Computed values

When Pt6AuZn5 in Immm is calculated with r2SCAN, the elastic constant (C11) is 261 GPa, the elastic constant (C12) is 173 GPa, the elastic constant (C13) is 170 GPa, the elastic constant (C22) is 233 GPa, the elastic constant (C23) is 173 GPa and the elastic constant (C33) is 259 GPa.